Simulation summary

* Mg1 O1, Cd_{Mg} center, neutral: r²SCAN on-site force constant of Cd (in any direction) 16.3 eV/Å²
* ZnTe in F-43m, Cd on Zn's site, neutral: GGA-PBEsol (remark: a lower structure may have been missed; this charge state may not be the stable one) on-site force constant of Cd (in any direction) 5.7 eV/Å²
* 3C-SiC in F-43m, #216, Cd_{C} center, charge +1, 3 unpaired electrons: r²SCAN on-site force constant of Cd (in any direction) 17.0 eV/Å²
* As1 Ga1, Cd_{Ga} center, charge -1: HSE on-site force constant of Cd (in any direction) 7.6 eV/Å²